First-principles data

According to one-shot HSE06 on r2SCAN+rVV10 orbitals and geometries, an m-HfO2 (011) slab in vacuum (P21/c, 8 cation layers) (H2O uptake: 1 per 37 Å² per face) (remark: this method missed its lab check; sensitive to the arrangement of H; the k-mesh can miss a band edge) has an average bulk-referenced IP of the two surfaces of 6.95 eV.
According to r2SCAN+rVV10, a free-standing (100) film of 6 cation layers cut from monoclinic (P21/c) ZrO2 (2×1 cell, bare) (remark: not checked against measurements; the k-mesh can miss a band edge) has an IP (average of both sides) of 7.53 eV, an electron affinity χ (two-surface average) of 3.59 eV and a theoretical band-gap energy (counting any surface states) of 3.93 eV.
According to r2SCAN+rVV10, a free-standing (011) slab of polar orthorhombic (Pca21) Hf0.5Zr0.5O2 with 8 cation layers (polar axis [001], Hf planes alternating with Zr planes, O → 2 F substitution at a coverage of 2 per 37 Å² on each surface) (remark: the same calculation in HSE06 missed its lab check; the k-mesh can miss a band edge) has an ionization energy (IE) from the bulk VBM at the face with positive polarization charge of 8.81 eV and a bulk-referenced ionization potential of the negatively polarized surface of 10.48 eV.
At the r2SCAN+rVV10 level, the 4-cation-layer unsupported (112) slab of anatase TiO2 (space group I41/amd) (uncovered surfaces) (remark: not checked against measurements; the k-mesh can miss a band edge) shows an IP (average of both sides) of 8.22 eV, an electron affinity χ (two-surface average) of 5.29 eV and a theoretical band-gap energy (counting any surface states) of 2.93 eV.
According to r2SCAN+rVV10, a free-standing (01-11) film of 6 cation layers cut from hexagonal (P-3m1) La2O3 (orientation referred to a 3.9 Å × 3.9 Å × 6.1 Å cell, 2×1 periodic cell, after adsorption of 3 HCl per 55 Å² on each face) (remark: not checked against measurements; sensitive to the arrangement of H; the k-mesh can miss a band edge) has an E_vac − E_VBM at the surface with the higher E_vac of 7.46 eV, an ionisation potential referenced to the lower of the two faces' vacuum levels of 7.42 eV, an electron affinity referenced to the higher of the slab's two vacuum levels of 3.27 eV, an EA (lower-vacuum-level face) of 3.23 eV and a theoretical band-gap energy (counting any surface states) of 4.19 eV.